Relaxed structures from a DFT study of F at the Σ19 (116)[1-10] symmetric tilt grain boundary in bcc W

They can include metastable forms and reference structures, such as a clean host or a free molecule. Learned potentials proposed many of the starting structures, and made any amorphous part.

A slab (FW100), relaxed in r2SCAN with the first 14 atoms held:
101
Lattice="4.4816 6.9066 0 -4.4816 6.9066 0 0 0 38.1" pbc="T T F"
W -1.12 4.645 16.934
W -1.12 11.553 16.934
W 1.121 2.416 17.765
W 1.121 9.322 17.765
W 1.121 5.009 18.332
W -1.12 7.203 18.313
W 3.362 7.202 18.313
W 1.121 11.916 18.332
W -1.12 4.734 19.692
W -1.12 11.641 19.692
W -3.361 7.05 19.906
W 1.121 7.05 19.906
W -1.12 2.185 20.44
W -1.12 9.092 20.44
W 1.121 2 6.496
W 1.121 8.906 6.496
W -1.119 7.115 6.908
W 3.362 7.115 6.908
W 1.121 4.577 7.411
W 1.121 11.484 7.411
W -1.12 2.519 7.839
W -1.12 9.426 7.839
W -3.36 7.199 8.334
W 1.121 7.199 8.334
W -1.12 5.053 8.821
W -1.12 11.96 8.821
W 1.121 2.88 9.388
W 1.121 9.787 9.388
W -1.12 7.6 9.909
W 3.362 7.6 9.909
W -3.36 5.413 10.433
W 1.121 5.412 10.433
W -1.12 3.236 10.912
W -1.12 10.142 10.912
W -3.36 7.95 11.429
W 1.121 7.95 11.429
W -1.12 5.772 11.943
W 3.362 5.772 11.943
W 1.121 3.584 12.45
W 1.121 10.491 12.45
W -1.12 8.315 12.995
W 3.362 8.315 12.995
W -3.36 6.133 13.489
W 1.121 6.133 13.489
W -1.12 3.935 13.97
W -1.12 10.842 13.97
W 1.121 1.765 14.534
W 1.121 8.672 14.534
W -1.12 6.505 15.028
W 3.362 6.505 15.027
W 1.121 4.282 15.475
W 1.121 11.189 15.475
W -1.12 2.116 16.131
W -1.12 9.023 16.131
W -3.36 6.905 16.575
W 1.121 6.905 16.576
W 1.121 4.363 21.092
W 1.121 11.269 21.091
W -1.12 6.616 21.528
W 3.362 6.616 21.528
W 1.121 1.858 22.009
W 1.121 8.764 22.01
W -1.12 4.019 22.605
W -1.12 10.925 22.605
W -3.361 6.229 23.066
W 1.121 6.23 23.066
W -1.12 8.408 23.585
W 3.362 8.408 23.585
W 1.121 3.681 24.115
W 1.121 10.586 24.114
W -1.12 5.866 24.609
W 3.362 5.866 24.609
W 1.121 8.049 25.111
W -3.361 8.051 25.11
W -1.119 3.318 25.651
W -1.12 10.225 25.651
W -3.361 5.501 26.159
W 1.121 5.503 26.159
W -1.12 7.679 26.673
W 3.362 7.679 26.673
W 1.121 2.968 27.183
W 1.121 9.874 27.179
W -1.119 5.149 27.671
W -1.121 12.056 27.671
W -3.361 7.339 28.184
W 1.121 7.33 28.196
W -1.121 2.613 28.712
W -1.119 9.52 28.712
W 1.121 4.797 29.291
W 1.121 11.685 29.272
W -1.117 6.939 29.782
W 3.36 6.939 29.781
W 1.121 2.246 30.27
W 1.121 9.145 30.258
W -1.137 4.299 30.681
W -1.104 11.205 30.681
W -3.361 6.813 31.166
W 1.122 6.776 31.293
W -1.113 1.784 31.598
W -1.128 8.69 31.598
F 1.119 6.269 33.118
